Calculated properties

| Crystal | Space group | Case | Functional | Remark | Result |
|---|---|---|---|---|---|
| uncoated TiN(100) substrate | - | ordered monolayer of the phosphonic acid C11H25O4P (R-PO(OH)2 → RPO3H* + ½ H2, R = 11-hydroxyundecyl), coverage 3.74 molecules nm⁻², 1 per surface cell | optB88-vdW on rev-vdW-DF2 geometries | not checked against measurements | energy of reaction per attached molecule starting from the unfunctionalised substrate and the gas (negative if downhill) -4.58 eV |
| the gas-phase protolysis WH(O)F3 + H2 → WH2(O)F2 + HF | - | - | ωB97M-V//ωB97X-D3(BJ) (ωB97X-V for some structures) | - | Eckart tunnelling factor κ at 100 °C for the highest TS 2; Eckart tunnelling factor κ at 200 °C for the highest TS 1.5; Eckart tunnelling factor κ at 300 °C for the highest TS 1.3; Eckart tunnelling factor κ at 400 °C for the highest TS 1.2 |
| AlN with dual cation substitution by Be (25%) and Ti (25%) in the layered-hexagonal (h-BN-type) phase, layers held planar | - | σ = 0, single SQS configuration, Al₂₄Be₁₂Ti₁₂N₄₈ | HSE06 on r2SCAN+rVV10 geometries | not checked against measurements | valence band offset relative to the wurtzite phase (anion-aligned) 1.29 eV; conduction band edge position relative to the wurtzite conduction band edge, aligned at the anions -0.40 eV |
| Ni(CH₂CHCH₂)₂* → Ni(CH₂CHCH₂)* + CH₂CHCH₂* step on a mixed Al/Ni-terminated NiAl(110) slab carrying 10.7 co-adsorbed H per nm² | - | slab area 0.94 × 10⁻¹⁴ cm² per cell | harmonic transition-state theory on r2SCAN+rVV10//rev-vdW-DF2 | the same calculation in rev-vdW-DF2 missed its lab check on clean surfaces' barriers; the layer rearranges into a higher form than its reference, and a lower one may exist; may be too fast, as any rise to the separated fragments isn't counted | log10 k_fwd (s⁻¹) at 200 °C 11.9; log10 k_fwd (s⁻¹) at 300 °C 12.1; log10 k_fwd (s⁻¹) at 400 °C 12.2; log10 γ (reaction probability per gas-phase collision with the surface, no blocking by the layer, 300 °C) -0.1 |
| cubic InP | F-43m, No. 216 | Si_In-O_P complex, charge 0, Cs symmetry, local vibrational mode: the 8th highest of 8, in a phonon gap | r2SCAN | - | proportion of the vibrational mode's kinetic energy localised on the silicon of the defect 0.27; squared amplitude of the normalized mass-weighted eigenvector on a P atom 2.40 Å from the defect Si 0.26; proportion of the vibrational mode's kinetic energy localised on the oxygen of the defect 0.16; mode kinetic energy fraction on In at 2.27 Å from the defect's O 0.06; squared amplitude of the normalised mass-weighted eigenvector on a P atom 2.30 Å from the defect Si, larger of 2 such values 0.04; lesser of the fractional contributions to the mode kinetic energy from the 2 P neighbours 2.30 Å away from the Si of the defect 0.04 |
| gaseous MoH(OOSi(OSiH3)3)Cp2 | - | - | ωB97X-D3(BJ) | - | μ_tot 5.23 D |
| monoclinic ZrO₂ | - | Cl_O-C_O complex, charge 0, spin 1/2, on the O site with 4 Zr at a mean 2.21 Å and the O site with 3 Zr at a mean 2.09 Å, about C1 symmetry, nucleus: Zr with 6 O at 2.07 to 2.36 Å and 1 C at 2.21 Å, 2.21 Å from the atom with the most spin | HSE06 | this charge is never the stable one; the isotropic part lacks core polarization | axial hyperfine parameter b of ⁹¹Zr (defined by A∥ = a + 2b) -17.7 MHz |
| reaction MoCp(CO)2(NO)* + O* → Mo(CO)2(NO)* + cyclo[CH(O)CHCHCHCH]* on Mo(321) precovered with 10.8 O per nm² | - | slab area 1.67 × 10⁻¹⁴ cm² per cell | optB88-vdW//rev-vdW-DF2 | the same calculation in rev-vdW-DF2 missed its lab check on clean surfaces' barriers; the surface itself rearranges; the layer rearranges into a higher form than its reference, and a lower one may exist; only an estimate, as no saddle converged | transition-state energy relative to the separately adsorbed reactants 5.49 eV |
| the reaction SiH2Cl2* → SiHCl2* + H* on Co/Si-terminated CoSi(100) precovered with 1.9 (EtCp) per nm² | - | 1.56 nm² cell | RPBE//rev-vdW-DF2 | not checked against measurements; it may split as it lands | ΔrE for separately adsorbed species -0.09 eV |
| indium gallium oxide (amorphous, 1 In per 2 Ga) | - | O atom (bonded to 1 In and 2 Ga; 2.93 Å from the defect) at an O vacancy with one H 3.4 Å away (charge +1; as H on metal; the missing O was bonded to 1 In and 3 Ga; the metals nearest to the vacant site are Ga at 1.8 Å, Ga at 2.0 Å, Ga at 2.2 Å, In at 2.7 Å and Ga at 3.3 Å) | r2SCAN | such values missed their lab check; a learned potential made the glass | ¹⁷O NMR quadrupolar coupling parameter C_Q 4.44 MHz; asymmetry ηQ of the quadrupole coupling tensor 0.29 |
| C | Fd-3m | Sn on C's site next to a vacancy of C, net spin 2 μB at charge 0 and 1 μB at charge -1 | HSE06 | such energies were too low in their lab check | classical (Franck-Condon) emission energy for radiative electron capture at charge 0 2.97 eV; vertical defect-to-conduction-band transition energy, initial charge -1 3.05 eV; vertical emission energy for radiative capture of a hole by the defect in charge state -1 2.24 eV; vertical photoionization energy for hole emission from charge state 0 2.32 eV |
| monoclinic HfO₂ | P2₁/c, No. 14 | Lu_Hf-Al_Hf complex, charge -1, spin 1/2, about C1 symmetry, nucleus: Al with 6 O at 1.85 to 2.16 Å, part of the defect, 1.89 Å from the atom with the most spin | r2SCAN on HSE06 geometries | this charge is never the stable one | ²⁷Al quadrupolar coupling constant -3.32 MHz; spin-up minus spin-down electron count in the atom's Voronoi cell -0.005 electrons |
| polar o-phase ZrO₂ (Pca21, No. 29) with Se at an anion-site fraction of 3.12% | - | fully relaxed Zr₃₂O₆₂Se₂ supercell, single-domain, x_1 along the long axis and x_3 along P, with P referenced to fluorite | PBEsol | not checked against measurements | piezoelectric coefficient e33 -1.73 C m⁻²; piezoelectric coefficient e31 -1.24 C m⁻²; piezoelectric coefficient e32 -2.31 C m⁻²; piezoelectric coefficient e15 -0.24 C m⁻²; piezoelectric coefficient e24 0.65 C m⁻² |
| 4H-SiC | - | Si_C-Si_C complex, 4H polytype, +1 charge state, spin-1/2, C_h and C_h sites, roughly Cs symmetry | PBEsol on HSE06 geometries | - | total spin population on the C atoms 0.31 electrons; total spin population on the Si atoms 0.69 electrons |
| initially bare α-Al2O3(1-102), after adsorbing 1.6 HF per nm² | - | reaction HF(g) → HF(surface, split or whole), 1.22 nm² cell | RPA@PBEsol//r2SCAN+rVV10 | not checked against measurements | mean ΔE_rxn from zero up to this coverage -2.10 eV |
| the aqueous cleavage of the Ge-O bond of Ge(OH)3-OSiH3 (a cluster model of SiGe's oxide) by HF2⁻ | - | 4 further explicit waters, etchant at 1 mol/L, associative path | ωB97M-V/SMD//B3LYP-D4 | this method missed its lab check | ΔG‡ at 25 °C (maximum rise in G from the reactants or any prior minimum) 35.9 kJ mol⁻¹; decadic logarithm of the Eyring–Polanyi rate per bond in s⁻¹ at 25 °C with etchant at 1 mol dm⁻³ 6.5; log10 of the bimolecular Eyring rate constant per bond (L mol⁻¹ s⁻¹, 25 °C, dilute limit) 6.5 |